Computed values

1. amorphous Al₂O₃, Ti at an interstitial site, site average, Fermi energy at the valence-band edge, ω-Ti reference: r2SCAN (remark: the same calculation in HSE06 failed its lab check; a learned potential made the glass) E_f (q = +3) -5.76 eV, E_f (q = +2) -3.58 eV, E_f (q = +1) -0.43 eV, E_f (q = 0) 3.34 eV
2. amorphous InGaZnO₄, Sn substituting for Zn, site-averaged, E_F at VBM, referenced to α-Sn (grey) and hcp Zn: r2SCAN (remark: the same calculation in HSE06 failed its lab check; a learned potential made the glass) E_f (q = +2) -2.43 eV, E_f (q = 0) 1.35 eV
3. amorphous HfO₂, Yb substituting for Hf, site-averaged, E_F at VBM, μ from fcc Yb and hcp Hf: r2SCAN (remark: the same calculation in HSE06 failed its lab check; a learned potential made the glass; a lower structure may be missing) E_f (q = 0) 3.35 eV
4. amorphous Si2N2O, Ge on Si's site, mean over sites, Fermi level at the valence band's top, against Ge and Si: r2SCAN (remark: the same calculation in HSE06 failed its lab check in oxides; a learned potential made the glass) E_f (q = +1) 3.15 eV, E_f (q = 0) 3.06 eV, E_f (q = -1) 6.23 eV, E_f (q = -2) 8.46 eV